DFT results

Cr(Se2O5)(HSeO3) (Pnma) was studied in r²SCAN+U, where its largest spin moment within a sphere equals 2.43 μB, its mean spin splitting in the top 1 eV of filled states equals 0.001 eV, its mean spin splitting in the bottom 1 eV of empty states equals 0.016 eV and its best other order less best altermagnet equals 0.4 meV per magnetic atom. V12AuGa3 intermetallic (Pmmm) was studied in r2SCAN, where its largest spin moment within a sphere equals 1.11 μB, its mean spin splitting in the top 1 eV of filled states equals 0.028 eV, its mean spin splitting in the bottom 1 eV of empty states equals 0.036 eV, its largest spin polarisation of a current equals 14 % and its best other order less best altermagnet equals 0.3 meV per magnetic atom. Within r2SCAN, NpBPO (Pmc2_1) is found to have a largest spin moment within a sphere of 3.38 μB and a best other order less best altermagnet of -63 meV per magnetic atom. the lithium cobalt manganese oxide Li2Co3MnO8 (C2/m) was studied in r²SCAN+U, where its largest spin moment within a sphere equals 2.64 μB. the lanthanum manganese niobium nitride La2MnNbN5 (Cmc2_1) was studied in r2SCAN, where its largest spin moment within a sphere equals 2.03 μB, its mean spin splitting in the top 1 eV of filled states equals 0.006 eV, its mean spin splitting in the bottom 1 eV of empty states equals 0.018 eV and its best other order less best altermagnet equals 0.6 meV per magnetic atom. Fe3Ir2Pd (P4/mmm) was studied in r2SCAN, where its largest spin moment within a sphere equals 3.30 μB. the thallium nickel hafnium oxide Tl2NiHfO6 (R3) was studied in r²SCAN+U, where its largest spin moment within a sphere equals 1.72 μB. the magnesium gallium titanium oxide MgGaTiO4 (P4_122) was studied in r²SCAN+U, where its largest spin moment within a sphere equals 0.67 μB, its mean spin splitting in the top 1 eV of filled states equals 0.059 eV, its mean spin splitting in the bottom 1 eV of empty states equals 0.017 eV and its best other order less best altermagnet equals 0.2 meV per magnetic atom.